Calculations on an O atom (bonded to 1 In, 1 Ga and 1 Zn; 3.26 Å from the defect) at an O vacancy (charge +2; the missing O was bonded to 2 In and 2 Ga; nearest metals In at 2.3 Å, Ga at 2.5 Å, In at 2.6 Å, Ga at 3.0 Å and Ga at 3.3 Å) in low-density amorphous structure of InGaZnO4 at 5.53 grams per cubic centimetre with LAK on r2SCAN geometries (remark: such values missed their lab check; a learned potential made the glass) yield a NQCC C_Q for ¹⁷O of 4.95 MHz.